Computed values

GaSrSbO5 (space group No. 15) by r²SCAN -> occupation n_4s per Ga atom 0.5, VBM-referenced center of mass of the occupied Ga 4s partial DOS -5.42 eV, occupation n_4p per Ga atom 0.8, VBM-referenced center of mass of the occupied Ga 4p partial DOS -3.10 eV, occupation n_5s per Sb atom 0.7, VBM-referenced center of mass of the occupied Sb 5s partial DOS -7.89 eV
RhTa5 (space group No. 65) by r²SCAN -> occupation n_5d per Ta atom 4.0, Ta 5d-band center vs. E_F (occupied states) -2.12 eV, occupation n_4d per Rh atom 8.2, Rh 4d-band center vs. E_F (occupied states) -3.47 eV